Computed values

According to DFT-HSE06, the complex formed by Ti substituting for Hf and Sn substituting for Hf in monoclinic hafnium oxide in No. 14 (charge +1, spin 1/2, about C1 symmetry, nucleus: O with 1 Sn at 2.03 Å and 2 Hf at 2.07 to 2.18 Å, 2.8 Å from the atom with the most spin) has a p contribution to the site's PAW-sphere spin magnetisation of 0.023 electrons.
According to DFT-PBEsol, the band of the Hf-O stretch of OH bonded to Hf and Ti (mixed with the Hf-O stretch of O bonded to Hf and Ti; skeletal bend at Ti bonded to three Cl and two O; one mode per cell) at the reacting site after the step Hf-O-H* + TiCl4 → Hf-O-TiCl3* + HCl (earlier: HfCl4 binds at O-H and loses Cl as HCl, then H2O replaces the grafted group's Cl with OH, releasing HCl (three times)) on low-cristobalite SiO2(101) (single-silanol coverage: 4.9 nm⁻²) (1.6 nm² supercell) (remark: not checked against measurements; the product may have lower forms) has an IR intensity per cell with the field normal to the surface of 4.7 km/mol.